First-principles data

Compound	Space group	System	Theory	Remark	Total magnetic moment per cell [Bohr magnetons]	Largest local spin magnetic moment μ$_{spin}$ [Bohr magnetons]
barium zincate (BaZnO$_{2}$)	Cmcm	neutral Vac$_{Ba}$, calculated in a cell of 32 atoms	PBEsol+D3(BJ)	doubtful	0.450	0.076